Calculated properties

a single Zr adatom on Ru(0001), with a full layer of H in fcc hollows | r2SCAN+rVV10 | d_TS(ad–H), shortest, lowest-barrier hop 2.12 Å | transition-state height above the clean surface's topmost atom, for the lowest-barrier hop 0.93 Å | Bader charge at the saddle point of the lowest-barrier hop 1.50 e | abs(μ_spin) on the adatom (Hirshfeld, easiest-hop saddle) 0.00 Bohr magnetons